Simulation summary

BaGa2Al2 [Imm2] was studied in PBEsol+D3(BJ) (remark: doubtful: it includes the strain energy of another functional's geometry), where its energy of formation equals -0.37 eV per atom. Li3PO4 [Pmn21] (on the lattice of Li3VO4) was studied in DFT (r2SCAN), where its hole mass (harmonic mean over directions) equals 3.554 m_e.